DFT results

- InOsO₄ in P2₁/c: r2SCAN bulk modulus B 191 GPa
- Sr4PbTe5 in I4/m: r2SCAN+rVV10 bulk modulus B 38 GPa
- HoCr₂O₅ in Cmcm: r2SCAN+U bulk modulus B 164 GPa
- V₃Ni₂Si in Fd3̄m, spin-restricted: r2SCAN bulk modulus B 206 GPa
- CsCe(BO₃)(CO₃) in Cc: r2SCAN+rVV10 bulk modulus B 50 GPa
- Heusler Co₂MnSb: r2SCAN bulk modulus B 182 GPa
- Mn₇SiO₁₆ in Cmmm: r2SCAN+U bulk modulus B 258 GPa
- LaScCo₂C₂ in P2₁: PBEsol bulk modulus B 137 GPa
- NaGaSe₂ in I4/mcm: r2SCAN+rVV10 bulk modulus B 34 GPa
- Sc₂O₂Se in P3̄m1: r2SCAN+rVV10 bulk modulus B 141 GPa
- Ti2NbTc in Fm-3m: r2SCAN bulk modulus B 147 GPa
- AgAuF₅ in C2: r2SCAN+rVV10 bulk modulus B 36 GPa
- Hf₃Se₄ in Pnnm: r2SCAN+rVV10 bulk modulus B 96 GPa
- RuSbO₄ in I4₁md: r2SCAN bulk modulus B 229 GPa
- ZrAuTl in P6₃/mmc: r2SCAN bulk modulus B 114 GPa
- SrFe₂O₃(OH)₂·9H₂O in P1̄: r2SCAN+rVV10 bulk modulus B 26 GPa
- MgCoN in P4₂/mmc: PBEsol bulk modulus B 127 GPa
- Ba₃Sn₄Ge₂ in P3̄m1: r2SCAN bulk modulus B 40 GPa
- KCr3MnH12 in P1: r2SCAN bulk modulus B 33 GPa
- Li₁₅PdTe₈ in P4₂/mcm: r2SCAN bulk modulus B 28 GPa
- MnFe₂N₃ in Imm2: r2SCAN bulk modulus B 159 GPa
- half-Heusler ZrNiSn in F-43m: r2SCAN bulk modulus B 132 GPa
- BaPd₄Sn₁₂ in Im3̄: r2SCAN bulk modulus B 73 GPa
- ScCr₂Si₂ in I4/mmm: r2SCAN bulk modulus B 106 GPa